1. c-boron nitride, beryllium-on-boron substitution adjacent to a carbon-on-boron substitution, ground-state configuration in each charge state: r²SCAN (remark: the pair may not be bound; one charge would lose its carrier to a band; not checked against measurements) (0/2−) level relative to the valence band maximum 5.04 eV, dε(0/-2)/dP, referenced to the VBM 17 meV/GPa, d[E_C − ε(0/-2)]/dP -14 meV/GPa
2. amorphous mixed oxide of indium, gallium and zinc in the atomic proportions 1:3:6, O atom (bonded to 1 In, 1 Ga and 2 Zn; 3.15 Å from the defect) at interstitial H (charge -1; as H on metal; nearest metals Zn at 1.7 Å, Zn at 1.8 Å, Zn at 1.9 Å, Zn at 2.4 Å and Ga at 3.1 Å): r²SCAN (remark: such values missed their lab check; a learned potential made the glass; usually not the lowest form at this charge; includes a lasting rearrangement of the glass) nuclear quadrupole coupling constant C_Q of ¹⁷O -2.42 MHz, quadrupole asymmetry parameter η 0.75
3. gaseous MoO(NMe2), name: (dimethylamido)oxomolybdenum: G0W0@ωB97X-D3(BJ)//ωB97X-D3(BJ) (remark: not checked against measurements) negative of the energy of occupied level 19 relative to vacuum, counted from the highest, degenerate levels grouped 20.6 eV, negative of the energy of occupied level 20 relative to vacuum, counted from the highest, degenerate levels grouped 23.5 eV, negative of the energy of occupied level 21 relative to vacuum, counted from the highest, degenerate levels grouped 26.8 eV, negative of the energy of occupied level 22 relative to vacuum, counted from the highest, degenerate levels grouped 28.0 eV
4. hydroxylated bixbyite In2O3(111), with 3.4 bridging OH per nm², surface O atom (bonded to H and In, and to Ga of the adsorbate; 0.8 Å above the adsorbate-free surface's top heavy atom) beside the adsorbed product of the step O-GaEt2* + H2O → O-GaEt(OH)* + C2H6 (earlier: GaEt3 binds at O-H and loses Et as C2H6), coverage 0.56 per nm²: PBEsol ΔSCF on r2SCAN+rVV10 geometries (remark: its lab check passed, but had no case like this; the product may have lower forms) E_B(O 1s) (adsorbate-free surface E_vac = 0, calibrated to one experimental line) 536.04 eV, O 1s binding energy shift relative to the substrate peak 1.98 eV